DFT results

We ran PET-OMat-S (machine-learned potential) on MnCu5 (space group Amm2) (remark: not the ground state; without LO-TO splitting) and found that its highest-frequency Γ mode without LO–TO splitting is 251 1/cm. When CoNi3S4 (space group P-43m, cubic) is calculated with PET-OMat-S (machine-learned potential) (remark: without LO-TO splitting), the highest-frequency Γ mode without LO–TO splitting is 344 1/cm. We ran r2SCAN on HoFe3Zn2 (space group P6/mmm, hexagonal) (remark: without LO-TO splitting) and found that its highest-frequency Γ mode without LO–TO splitting is 286 1/cm. When MgWN2 (space group P63/mmc) is calculated with PET-OMat-S (machine-learned potential) (remark: without LO-TO splitting), the highest-frequency Γ mode without LO–TO splitting is 763 1/cm. When ZrW2HfC4 (space group C2/m) is calculated with MACE-MPA-0 (machine-learned potential) (remark: without LO-TO splitting), the highest-frequency Γ mode without LO–TO splitting is 640 1/cm. We ran MACE-MPA-0 (machine-learned potential) on Ba2GaSnAs (space group P2_1/m, monoclinic) (remark: without LO-TO splitting) and found that its highest-frequency Γ mode without LO–TO splitting is 233 1/cm. We ran SevenNet-l3i5 (machine-learned potential) on TiMoIr2Co4 (space group Cmmm, orthorhombic) (remark: without LO-TO splitting) and found that its highest-frequency Γ mode without LO–TO splitting is 240 1/cm. When MoWFe2As4 (space group Pm, monoclinic) is calculated with PET-OMat-S (machine-learned potential) (remark: without LO-TO splitting), the highest-frequency Γ mode without LO–TO splitting is 293 1/cm.